Rh$_{3}$Zn$_{2}$Ge (Cmmm); r²SCAN; average interband contribution to Im(ε) in the 800–2500 nm range 20
Zr$_{2}$Ir$_{2}$Al (Immm); r²SCAN; average interband contribution to Im(ε) in the 800–2500 nm range 35
ScTiCo (P-62m); r²SCAN; average interband contribution to Im(ε) in the 800–2500 nm range 26
V$_{2}$W$_{3}$Cr (Cmmm); r²SCAN; average interband contribution to Im(ε) in the 800–2500 nm range 37
LaMg$_{2}$Ag$_{2}$In$_{2}$ (R$\bar{3}$m); r²SCAN; average interband contribution to Im(ε) in the 800–2500 nm range 28
U$_{3}$Fe$_{2}$Si$_{7}$ (Cmmm); r²SCAN; average interband contribution to Im(ε) in the 800–2500 nm range 35
Mn$_{5}$B$_{3}$ (I4/mcm); r²SCAN; average interband contribution to Im(ε) in the 800–2500 nm range 44
YMgZn (Pnma); r²SCAN; average interband contribution to Im(ε) in the 800–2500 nm range 28
Hf$_{3}$Zr$_{3}$AuSb$_{2}$ (P$\bar{6}$2m); r²SCAN; average interband contribution to Im(ε) in the 800–2500 nm range 29
TbNiAl (P$\bar{6}$2m); r²SCAN; average interband contribution to Im(ε) in the 800–2500 nm range 39
Hf$_{3}$Ga$_{2}$Al$_{4}$ (C2/m); r²SCAN; average interband contribution to Im(ε) in the 800–2500 nm range 43
MgRuAl$_{4}$ (Pmma); r²SCAN; average interband contribution to Im(ε) in the 800–2500 nm range 23
CaZnSi (Pnma); r²SCAN; average interband contribution to Im(ε) in the 800–2500 nm range 9.2
YZrAs (P4/nmm); r²SCAN; average interband contribution to Im(ε) in the 800–2500 nm range 23
MgZrCuZn (F$\bar{4}$3m); r²SCAN; average interband contribution to Im(ε) in the 800–2500 nm range 20
Sc$_{4}$COS$_{2}$ (P2/m); r²SCAN; average interband contribution to Im(ε) in the 800–2500 nm range 11